Computed values

Compound; Symmetry; System; Functional; Remark; Result
m-HfO2; -; Y_Hf–V_O center, oxygen site having 3 hafnium neighbours, mean distance 2.08 Å, excess of spin-up over spin-down worth 0 μB at charge +1 and 1 μB at charge 0, charge 0 relaxed to a metastable form; HSE; such energies were too low in their lab check; "vertical emission energy for radiative electron capture at charge state +1 0.48 eV; optical ionization energy (vertical) for electron detrapping from charge 0 3.09 eV"
4H-SiC; -; Be_Si–Mg_Si center, on two quasi-cubic Si lattice sites, total spin moment 0 μB in the -2 charge state and 1 μB in the -3 charge state, a metastable rather than ground state in the -3 charge state; HSE; "the spin is unsure; the pair isn't bound at some charges; such energies were too low in their lab check"; "vertical emission energy for radiative electron capture at charge state -2 0.96 eV; optical ionization energy (vertical) for electron detrapping from charge -3 1.98 eV; Eem^vert (h⁺ capture, initial q = -3) 1.16 eV; vertical optical ionization energy, hole to the valence band, initial charge state -2 2.18 eV"
ordered Hf0.5Zr0.5O2; Pc, monoclinic; Mg_Hf–V_O center, O site, CN = 2 Hf + 1 Zr, ⟨d⟩ = 2.11 Å, M = 1 μB (q = +1) and 0 μB (q = 0); r²SCAN; "one charge is never the lowest (negative U); such energies were too low in their lab check"; vertical emission energy for radiative electron capture at charge state +1 3.25 eV
2H-AlN; -; point defect Cr_Al, M_tot = 2 μ_B at q = +1, M_tot = 3 μ_B at q = 0; DD-r2SCAN; such values missed their lab check; "vertical emission energy for radiative electron capture at charge state +1 2.93 eV; optical ionization energy (vertical) for electron detrapping from charge 0 4.81 eV; Eem^vert (h⁺ capture, initial q = 0) 1.83 eV; vertical optical ionization energy, hole to the valence band, initial charge state +1 3.72 eV"
beta-Ga2O3; -; point defect Cd_Ga, on Ga bonded to 6 O at 2.00 Å on average, magnetization 2 μB per cell at charge +1 and 1 μB per cell at charge 0; DD-r2SCAN; such values missed their lab check; "vertical emission energy for radiative electron capture at charge state +1 2.96 eV; optical ionization energy (vertical) for electron detrapping from charge 0 5.17 eV"
B1 MgO; -; point defect Ge_Mg, M_tot = 1 μ_B at q = +1, M_tot = 0 μ_B at q = 0; HISS; "one charge is never the lowest (negative U); such values missed their lab check"; "vertical emission energy for radiative electron capture at charge state +1 1.65 eV; optical ionization energy (vertical) for electron detrapping from charge 0 5.13 eV; Eem^vert (h⁺ capture, initial q = 0) 2.68 eV; vertical optical ionization energy, hole to the valence band, initial charge state +1 6.16 eV"
m-ZrO2; -; point defect Pd_Zr, net magnetization 1 μB (q = -1), 0 μB (q = -2), metastable geometry for q = -2; HSE; "a lower electronic state was found; the host also self-traps holes; such energies were too low in their lab check"; "Eem^vert (h⁺ capture, initial q = -2) 2.12 eV; vertical optical ionization energy, hole to the valence band, initial charge state -1 4.21 eV"
bixbyite In2O3; Ia-3; Ir on In's site, on the In site with 6 O neighbours at a mean 2.18 Å, net spin 2 μB at charge +2 and 1 μB at charge +1; HISS; "the host also self-traps holes; such values missed their lab check"; "Eem^vert (h⁺ capture, initial q = +1) 0.62 eV; vertical optical ionization energy, hole to the valence band, initial charge state +2 2.38 eV"
c-Si; -; Ge_Si–Fe_i center, M_tot = 3 μ_B at q = +1, M_tot = 2 μ_B at q = 0; HSE; "the pair isn't bound at some charges; such energies were too low in their lab check"; "vertical emission energy for radiative electron capture at charge state +1 0.26 eV; optical ionization energy (vertical) for electron detrapping from charge 0 0.47 eV; Eem^vert (h⁺ capture, initial q = 0) 0.67 eV; vertical optical ionization energy, hole to the valence band, initial charge state +1 0.88 eV"
cubic Y2O3; Ia-3; vanadium (V, which isn't a vacancy) on Y's site, on the Y site with 6 O neighbours at a mean 2.28 Å, net spin 1 μB at charge +1 and 2 μB at charge 0; DD-r2SCAN; "the host also self-traps holes; such values missed their lab check"; "Eem^vert (h⁺ capture, initial q = 0) 1.68 eV; vertical optical ionization energy, hole to the valence band, initial charge state +1 4.24 eV"
low quartz (SiO2); -; F_O–V_O center, net magnetization 1 μB (q = 0), 0 μB (q = -1), metastable geometry for q = 0; DD-r2SCAN; "it has rearranged away from the named sites; such values missed their lab check"; "vertical emission energy for radiative electron capture at charge state 0 0.77 eV; optical ionization energy (vertical) for electron detrapping from charge -1 7.12 eV; Eem^vert (h⁺ capture, initial q = -1) 3.46 eV; vertical optical ionization energy, hole to the valence band, initial charge state 0 9.81 eV"